{"compound": "CdGa2S4", "space_group": "P-42m, #111", "method": "DFT-PBEsol", "formation energy [eV/atom]": -0.70}